rVV10 gives Mo2Ti2S5Te3 (P3m1) a C33 of 52.31 GPa, a C44 of 8.37 GPa and a Poisson's ratio (Voigt–Reuss–Hill average) of 0.333.
r²SCAN predicts that MoW2Si6 (C222) has an E_f of -0.30 eV per atom.
r²SCAN gives RuTiGe (P63/mmc) (remark: doubtful) a density of states within about 0.2 eV of the Fermi energy of 0.581 states/eV per atom.
rev-vdW-DF2 predicts that TlKGeCl5Br (Imm2) has a wavenumber of the lowest-lying optical phonon at the Brillouin zone centre (negative if imaginary) of 12.30 cm⁻¹.
PBEsol predicts that Ti4Al3 (P6/mmm) (+4.5% shear strain between [1-100] and [0001]) (remark: without LO-TO splitting) has a highest phonon wavenumber at q = 0 (without LO–TO splitting) of 499 cm⁻¹.
GFN1-xTB (tight binding) gives Al3PAs2 (P3m1) a K_0 of 68 GPa.
PET-OMat-S (machine-learned potential) gives Rh9Cr2V (P-3m1) a V/N of 13.6 Å³/atom.
SevenNet-0 (machine-learned potential) gives PtIr2Cr3Zr6 (Cmmm) an E_f of -0.49 eV per atom.